Calculated properties

Crystal; Space group; Case; Functional; Remark; Result
(101)-oriented Hf₄InSn surface; P4/mcc; 6.5 Å thin film; HSEsol; doubtful: it includes the strain energy of another functional's geometry; surface energy 1.77 J/m2
La₃NiPt₂Sn₃; -; thin film exposing the (101̄0) face, roughly 13 angstroms thick, using the ordered phase's crystallographic axes, outermost lanthanum atoms replaced by lutetium; HSE06; -; density of states within about 0.2 eV of the Fermi level 0.402 states/eV per atom
La₂Te₅; P2₁/m; P substituting for Te (site 5 of 5), substituted fraction x = 1/20; r2SCAN+D3(BJ); -; substitution energy 1.07 eV
Br₂F₄GeNa₂Sn; Pm; -; rSCAN; doubtful: it includes the strain energy of another functional's geometry; energy of mixing from NaSnF2Br and NaGeF2Br in the P21/m structure 2.695 meV/atom
CoMoP2; P63/mmc; neutral Mo-on-P antisite, 32-atom cell, from the pure elements; PBEsol; -; formation energy 3.57 eV
Al2InGaTeSeS2; Pm; -; HSE06; doubtful: it includes the strain energy of another functional's geometry; formation energy -0.64 eV/atom
Ir₄Mg₈Sr; I4/mmm; neutral Ir-site vacancy, 52-atom supercell, elemental reference states; MACE-MPA-0 (machine-learned potential); doubtful: the cell's symmetry or starting geometry may have kept it from a lower structure; formation energy 1.75 eV
Ca2ScMoO6; C2/m; V substituting for Mo, 1 in 4; HISS; -; "net spin moment of the cell 3 μB; largest spin moment on one atom 0.855 μB"